crystal & system & functional & remark & ⁴³Ca Fermi contact coupling [MHz] & anisotropic ⁴³Ca hyperfine constant b (A∥ = a + 2b) [MHz] \\
\hline
wurtzite AlN & (Zr_Al–Ca_Al) defect complex, charge -1, spin 1/2, about Cs symmetry, nucleus: Ca with 4 N at 2.19 to 2.26 Å, part of the defect, 3.23 Å from the atom with the most spin & r2SCAN on HSE06 geometries & the isotropic part lacks core polarization & 1.37 & -0.69 \\